First-principles data

Within mBEEF, beta-WB (Cmcm) is found to have a density of states within about 0.4 eV of the Fermi level of 0.371 states/eV per atom.
A neutral Ga-on-In antisite in InGa3AsSb3 (R3m) (32-atom cell) was studied in HISS, where its density of states within about 0.4 eV of the Fermi level equals 0.033 states/eV per atom.
Within GGA-PBEsol, the neutral V_{Al} defect (site 1 of 2) in TiRu₄Al₃ (#139) (32-atom simulation cell) is found to have a density of states within about 0.4 eV of the Fermi level of 0.799 states/eV per atom.
Within GGA-PBEsol, TiVMo₂Pd₂ (#74) is found to have a density of states within about 0.4 eV of the Fermi level of 0.697 states/eV per atom, a shear modulus (Hill average) of 82.83 GPa, a Young's modulus (Hill average) of 220.1 GPa, a highest zone-centre vibration of the computed cell of 289.6 cm⁻¹, an energy of mixing from VMoPd and TiMoPd in the P4/nmm structure of -7.039 meV/atom and a Poisson's ratio (Hill average) of 0.329.
Within optB88-vdW, MgYAg₆ (#12) is found to have a density of states within about 0.4 eV of the Fermi level of 0.392 states/eV per atom.
The neutral In_{Hf} defect (13-fold site) in Hf₆PdIn₂ (#189) (27-atom simulation cell) was studied in LDA, where its density of states within about 0.4 eV of the Fermi level equals 0.875 states/eV per atom.
The Si_{Ge} defect (site 1 of 2) in Ti₂Ge (#157) (1 of 9 replaced) was studied in GGA-PBEsol, where its density of states within about 0.4 eV of the Fermi level equals 0.716 states/eV per atom.
The neutral V_{Al} defect (next to 8 Al and 6 Cr) in Cr₃Al₄ (#139) (35-atom simulation cell) was studied in rMS-RPBEl (remark: doubtful: the cells may be in different spin or electronic states, so their differences needn't come from the stated change), where its density of states within about 0.4 eV of the Fermi level equals 0.414 states/eV per atom, its spin polarisation near the Fermi level equals -21.96 %, its net spin moment of the cell equals 13.14 μB and its largest spin moment on one atom equals 2.280 μB.
A15 Ta₃Au (#223) was studied in HSE, where its density of states within about 0.4 eV of the Fermi level equals 0.905 states/eV per atom.
Within HSE, the neutral V_{N} defect (site 2 of 4) in ZrTi₅N₆ (#123) (48-atom simulation cell) is found to have a density of states within about 0.4 eV of the Fermi level of 0.344 states/eV per atom.
Within SG4, a neutral B interstitial in Ca2Rh3As (R-3m) (24-atom cell) is found to have a density of states within about 0.4 eV of the Fermi level of 0.519 states/eV per atom.
MgIrLiZn (#22) was studied in GGA-PBEsol, where its density of states within about 0.4 eV of the Fermi level equals 0.319 states/eV per atom.